First-principles data

Crystal; System; Method; Remark; Minimum segregation energy over all sites, relative to a substitutional site in bulk W (negative if bound) [eV]
Ru segregant at the Σ3 (111)[11̄0] STGB in bcc W; solute coverage of one atom per 0.70 nm²; RPBE; the same calculation in r2SCAN missed its lab check; -1.40